trigonal Ga2AlPAs2 [P3m1, trigonal], uniaxially strained by +1.2% along [0001] by PBE0@PBE => calculated energy band gap 2.17 eV
rhombohedral ordered In0.5Ga0.5AlO3 [R3, rhombohedral], at 2 GPa by HSE06@PBE => calculated energy band gap 4.73 eV